With DFT (PBEsol), we obtain for an AuAg(11$\bar{2}$0) slab (P$\bar{6}$m2) (slab thickness = 5.7 Å) a vacuum work function of 4.7 eV.
Calculations on Mg$_{8}$Ru$_{4}$Al$_{3}$In (Imm2) with DFT (r2SCAN) yield a density ρ of 4.599 g/cc, an average distance from each atom to its closest neighbor of 2.660 Å, a lattice parameter a of 4.386 Å, a unit-cell parameter b of 17.08 Å, a c-axis lattice parameter of 7.658 Å and a mean nearest-neighbour (NN) distance of indium for a coordination number of 3 of 2.633 Å.